Computed values

Crystal, Space group, System, Method, Remark, Atomic volume [A^3/atom]
LiMgAs, F-43m, +0.75% uniaxial strain along [001], MS2, -, 19.5
orthorhombic ordered W₀.₂₅Mo₀.₇₅S₂, Pmm2, (001) plane strained biaxially by +1.6%, GFN1-xTB (tight binding), doubtful: it relaxed to a cell whose proportions differ from the given one's by over 8%, 18.0